Q: What does PBEsol on HSE06 geometries give for a pair made of P on the Si site and Ga on the Si site in alpha-quartz SiO₂ (P3₂21) (charge -1, spin 1/2, about C1 symmetry, nucleus: O with 1 P at 1.54 Å and 1 Ga at 1.83 Å, 1.54 Å from the atom with the most spin) (remark: this charge is never the stable one)?
A: The isotropic part of the ¹⁷O hyperfine tensor is -19.4 MHz, the ¹⁷O dipolar hyperfine coupling T (A∥ = a_iso + 2T) is -6.53 MHz, the electric quadrupole interaction constant eQV_zz/h of O-17 is -6.86 MHz and the net spin within the atom's Voronoi cell is 0.040 electrons.

Task: estimate the r2SCAN on HSE06 geometries result for Cu on Zn's site next to N on O's site in wurtzite ZnO (P63mc) (charge +2, spin 1, about Cs symmetry, nucleus: O with 4 Zn at 1.92 to 2.02 Å, 3.93 Å from the atom with the most spin) (remark: rough, as it's sensitive to the k-mesh; in a test radical the isotropic part was over 25% off the all-electron value).
Answer: isotropic part of the ¹⁷O hyperfine tensor -2.08 MHz and ¹⁷O dipolar hyperfine coupling T (A∥ = a_iso + 2T) -0.29 MHz